{"compound": "uncovered (111) face of CoSi2 with a terminal silicon–cobalt–silicon trilayer", "system": "surface Co atom (bonded to 7 Si, and to I of the adsorbate; 0.5 Å below the adsorbate-free surface's top heavy atom; one of 3 alike) beside reacted SiI4 (split into I2Si (on Co and Si) and 2 × I (on Co and Si)), θ = 0.91 nm⁻²", "method": "PBEsol ΔSCF on r2SCAN+rVV10 geometries", "remark": "its lab check passed, but had no case like this; other products may be lower", "cobalt 2p3/2 core-electron binding energy shift (ΔCEBE) from the same level in the substrate [eV]": -0.12}
{"compound": "amorphous In-Zn oxide (In:Zn = 1:2)", "system": "O atom (bonded to 1 In and 3 Zn; 2.64 Å from the defect) at an O vacancy with one H 2.9 Å away (charge -1; as H on metal; the missing O was bonded to 1 In and 3 Zn; the metals nearest to the vacant site are Zn at 1.5 Å, Zn at 1.6 Å, Zn at 1.9 Å, In at 2.7 Å and In at 2.9 Å)", "method": "LAK on r2SCAN geometries", "remark": "such values missed their lab check; a learned potential made the glass; metals trap two of the electrons, and in HSE06 such forms are almost never as stable as charge +1", "oxygen-17 quadrupolar coupling C_Q [MHz]": 2.99}
{"compound": "3C-SiC", "system": "substitutional Cu on the Si site (Cu(Si)), q = -1, S = 2/2, without phonon–carrier scattering, n_def = 1×10²⁰ cm⁻³", "method": "PBEsol (partly with r2SCAN force constants) + T-matrix and Boltzmann transport", "remark": "the same calculation in r2SCAN missed its lab check on dopants that give free carriers; the defect's scattering is probably a little low; leaves out scattering by the defect's spin or reorientation; rough, as its electronic state depends on the k-points; sensitive to a small gap between the defect's levels", "mean phonon-defect scattering rate τ⁻¹ at a frequency of 2 THz [ns⁻¹]": 91, "mean phonon-defect scattering rate τ⁻¹ at a frequency of 3 THz [ns⁻¹]": 820, "mean phonon-defect scattering rate τ⁻¹ at a frequency of 4 THz [ns⁻¹]": 170, "mean phonon-defect scattering rate τ⁻¹ at a frequency of 6 THz [ns⁻¹]": 280, "mean phonon-defect scattering rate τ⁻¹ at a frequency of 8 THz [ns⁻¹]": 130, "mean phonon-defect scattering rate τ⁻¹ at a frequency of 12 THz [ns⁻¹]": 120}
{"compound": "Ru_6 cluster on the clean GaN(10-10) surface", "system": "minimum-energy configuration found, non-reacted with the surface", "method": "DFT (PBEsol)", "remark": "the same calculation in r2SCAN+rVV10 missed its lab check; the intact adatom is only metastable; a larger cell may hold a lower, longer shape; the program warned about an electronic state; the flat form isn't level", "energy required to detach a single atom from the cluster onto the bare surface as an isolated adatom [eV]": 2.72}
{"compound": "reaction 2 Ni(CH2CHCH2)Cp(g) + 7 [Al(CH3)2Cl]2(g) + 17/2 H2(g) → Ni2Al3(s) + 2 Al(CH2CHCH2)(CH3)2(g) + 2 AlCp(g) + 7 Al(CH3)Cl2(g) + 17 CH4(g)", "method": "RPBE//rev-vdW-DF2", "remark": "this method missed its lab check, putting depositions too far uphill", "reaction energy without zero-point or thermal corrections [eV]": -6.64, "Gibbs free energy change at 200 °C for gaseous reactants and products each at 1 bar [eV]": -12.45, "Gibbs free energy change at 300 °C for gaseous reactants and products each at 1 bar [eV]": -13.83, "Gibbs free energy change at 400 °C for gaseous reactants and products each at 1 bar [eV]": -15.14}
{"compound": "a single Ru adatom at an A step (with a square microfacet), with Co in every third site of its edge, of Ru(0001)", "method": "r2SCAN+rVV10", "remark": "this method missed its lab check on metal adatoms; the program warned about an electronic state; functionals disagree on its spin; the added element's arrangement is assumed", "E_ads at the step foot (vs. free atom, negative = bound) [eV]": -6.331}
{"compound": "an SnS-type monolayer of SnSiSeTe (Si and Te above, Sn and Se below)", "system": "relaxed from a polar start", "method": "DFT-LDA", "remark": "not checked against measurements; another form is lower than the polar one", "a_armchair [Å]": 4.185, "lattice parameter (zigzag) [Å]": 4.116, "vertical distance between the topmost and bottommost atoms [Å]": 2.85, "off-center displacement of the metal ions along the armchair axis [Å]": 0.181, "in-plane polarization P_2D [pC/m]": 242, "ΔV (vacuum above minus vacuum below) [V]": -0.485}
{"compound": "product complex for the gas-phase ligand-exchange reaction IrCl3 + AlH(CH3)2 → IrHCl2 + Al(CH3)2Cl", "system": "triplet electronic state", "method": "ωB97X-D3(BJ)", "Ir-Cl internuclear distance for the bond broken in going from reactants to products [Å]": 2.65, "Ir-Cl MBO (bond broken on reaction)": 0.17, "Al-H internuclear distance for the bond broken in going from reactants to products [Å]": 3.64, "Al-H MBO (bond broken on reaction)": 0.00, "r(Ir–H) for the bond made in the reaction [Å]": 1.55, "Ir–H Mayer BO (bond made in the reaction)": 0.97}
{"compound": "GaAl7N8", "space_group": "Cm", "system": "substitutional Na on the Ga site (Na(Ga)), alloy with an ordered atomic arrangement", "method": "DD-RSH-CAM", "remark": "a further charge may be stable", "highest stable charge q [e]": 1, "lower limit of the stable charge states [e]": -2}
{"compound": "clean wurtzite ZnO(10-10)", "system": "C atom (in C4H12NSi; bonded to 2 H, N and C; one of 2 alike) of the adsorbed product of the step SiH2(NEt2)2 → SiH2(NEt2)* + NEt2*, θ = 0.75 nm⁻²", "method": "HSE06 ΔSCF on r2SCAN+rVV10 geometries", "remark": "not checked against measurements; the product may have lower forms", "core-level C 1s binding-energy shift relative to C bonded to 2 H, N and C in gaseous SiH2(NEt2)2 [eV]": 0.26}
{"compound": "amorphous GeS2", "system": "reaction S-S + H2 → S-H + H-S of one molecule with one S-S bond, mean over 2 typical bonds", "method": "PBE0-D3(BJ) on r2SCAN+rVV10 geometries", "remark": "barely checked against measurements; a learned potential made the glass; probably about 0.2 eV too low, to judge by coupled cluster on molecules; many such bonds gave no path; at some sites it includes a lasting rearrangement of the glass", "TS energy (relative to the isolated molecule and bare glass) [eV]": 2.16}
{"compound": "gaseous PdF(acac)", "system": "name: (acetylacetonato)fluoropalladium", "method": "G0W0@ωB97X-D3(BJ)//ωB97X-D3(BJ)", "remark": "not checked against measurements", "vertical ionization energy from occupied level 25 (counted from the HOMO, degenerate levels as one) [eV]": 32.3, "vertical ionization energy from occupied level 26 (counted from the HOMO, degenerate levels as one) [eV]": 32.9}